Calculations on Si on Al's site next to Zr on Al's site in α-Al2O3 in R-3c (in its lowest form at each charge) with DFT (r2SCAN) (remark: not checked against measurements) yield a relaxation volume in charge state 0 of 17.1 Å^3, a slope of the defect formation energy versus biaxial strain in the (001) plane (tensile positive) for charge state 0 of -490 meV/% and a strain derivative of the defect formation energy under uniaxial tension along [100], charge state 0 of -173 meV/%.
Calculations on a nearest-neighbor C$_\text{O}$–Li$_\text{Ga}$ pair in monoclinic gallium(III) oxide (charge +2, at a 6-fold site of Ga, 3-fold site of O and a 4-fold site of O, C1 symmetry, local vibrational mode: the highest of 3, mainly a stretch of O-C) with HSE06 at r2SCAN's lattice (remark: its lab check passed, but had no case like this; the structure may be metastable in r2SCAN) yield a harmonic frequency of 1417 cm-1.
With DFT-PBEsol, we obtain for the band of the bend of OH bonded to Si (mixed with the Si-O stretch of OH bonded to Si; motion of the slab's own bonds; the 2nd highest in wavenumber of 3 such; one mode per cell) at the reacting site after the step Hf-O-H* + ZnEt2 → Hf-O-ZnEt* + C2H6 (earlier: HfCl4 binds at O-H and loses Cl as HCl, then H2O replaces the grafted group's Cl with OH, releasing HCl (three times)) on α-cristobalite SiO$_{2}$(101) slab bearing 4.9 single silanols (≡Si-OH) per square nanometer of surface (slab model with a cell area of 1.6 nm²) (remark: such values missed their lab check in r2SCAN+rVV10; another conformer than in r2SCAN+rVV10; the product may have lower forms) a harmonic vibrational frequency of 1068 cm-1.
With r2SCAN-D4/SMD//B3LYP-D4 with no outer waters and a literature proton hydration energy, we obtain for the aqueous equilibrium [Ce(C6H6O7)(H2O)5]²⁺ ⇌ [Ce(C6H5O7)(H2O)5]⁺ + H⁺ (ligand, in any protonation state: citrate) (remark: the same calculation in ωB97M-V/SMD missed its lab check; the method's mean absolute error on like measurements is 4.0 log units) a −log K$_{a}$ at 25 °C of -1.2.
With HSE06-D3//r2SCAN+rVV10, we obtain for SiMe3(NHSiMe3) adsorbed on hydroxylated monoclinic HfO2(-111), with 2.3 terminal OH, 2.3 bridging OH and 2.3 H2O per nm² (coverage 0.76 × 10¹⁴ cm⁻², molecular state) (remark: not checked against measurements) an E$_{ad}$ (negative values indicate attraction to the surface) of -1.19 eV.
With hybrid DFT (HSE06), we obtain for a nearest-neighbor C$_\text{N}$–Mg$_\text{Si}$ pair in beta-silicon nitride in No. 176 (charge 0, spin 1/2, on the N site with 3 Si at a mean 1.73 Å, about C1 symmetry, nucleus: Si with 4 N at 1.71 to 1.89 Å, 2.68 Å from the atom with the most spin) (remark: the isotropic part lacks core polarization) a ²⁹Si principal hyperfine coupling constant (smallest in magnitude) of -16.0 MHz, a ²⁹Si hyperfine parameter A$_{2}$ (principal values ordered by magnitude) of -16.3 MHz and a ²⁹Si A-tensor eigenvalue of greatest magnitude of -22.4 MHz.
With DFT (r2SCAN), we obtain for an O atom (bonded to 1 In and 3 Zn; 2.50 Å from the defect) at interstitial H (charge -1; as a hydroxyl; nearest metals Zn at 2.5 Å, In at 2.8 Å, Zn at 2.9 Å, Zn at 3.1 Å and In at 3.1 Å) in amorphous ternary oxide containing indium and zinc in a mole ratio of 1 to 2 (remark: not checked against measurements; a learned potential made the glass; it may ionize in a larger cell; metals trap two of the electrons, and in HSE06 such forms are almost never as stable as charge +1; without the cell's charged background, about 0.2 eV higher per unit of positive charge; with the core hole its sign may differ) an initial-state O 1s core-level binding energy shift relative to the O average in the defect-free film of -0.37 eV and an initial-state contribution to the O 1s binding energy shift, referenced to the same atom with no defect present of 0.15 eV.
Calculations on a Li$_\text{B}$ center in zinc-blende boron phosphide in No. 216 (each chemical potential set to the energy per atom of the pure element) with hybrid DFT (HSE06) (remark: not checked against measurements) yield a formation energy (E$_{F}$ = E$_{g}$/2) of 3.94 eV, a stable charge state q at midgap E$_{F}$ of -1 e, a ΔE$_{f}$(q = +1) with the Fermi energy at the VBM of 4.04 eV, a ΔE$_{f}$(q = 0) with the Fermi energy at the VBM of 4.37 eV, a ΔE$_{f}$(q = -1) with the Fermi energy at the VBM of 4.92 eV and a ΔE$_{f}$(q = -2) with the Fermi energy at the VBM of 6.08 eV.
With DFT (r2SCAN), we obtain for an Y$_\text{Zr}$ center in zirconium silicate (ZrSiO$_{4}$) in No. 141 (charge -1, atom: O with 1 Si at 1.61 Å, 1 Zr at 2.19 Å and 1 Y at 2.23 Å, 2.2 Å from the defect) an O Bader charge q (ground state) of -1.51 e and a defect-induced change in the Bader charge on oxygen of -0.03 e.
With HSE06-D3(BJ)//r2SCAN+rVV10, we obtain for the reaction Zr(CH3COO)* + 3 F* → ZrF3(CH3COO)(g) at the added Zr atom (originally bonded to 6 F) on β-ZrF4(100) with one added ZrF4 unit (1.54 nm² cell) (remark: not checked against measurements) an energy cost of releasing the etch product from the surface into the gas phase of 2.35 eV.
Calculations on Hf$_{0.5}$Zr$_{0.5}$O$_{2}$ (polar orthorhombic Pca2₁) doped with Be on 3.12% of the cation sublattice and charge-balanced by vacancies on 1.56% of O sites ((001) epitaxial film, biaxial strain of -2%, alloy modelled by one Zr$_{16}$Hf$_{15}$BeO$_{63}$ SQS, spatially uniform switching by oxygen transit through the metal planes, via Pbcm) with r2SCAN+rVV10 yield a V$_{TS}$ per cation of 32.34 Å^3 and a calculated electronic band gap (at the transition state) of 4.05 eV.
With r2SCAN+rVV10, we obtain for an Ir$_\text{In}$ center in zinc-blende indium antimonide in No. 216 a nearest-neighbour Ir–Sb distance, charge state +1 of 2.56 angstrom, a distance of the Ir atom from the lattice site, charge +1 of 0.00 angstrom, a nearest-neighbour Ir–Sb distance, charge state 0 of 2.54 angstrom and a distance of the Ir atom from the lattice site, charge 0 of 0.15 angstrom.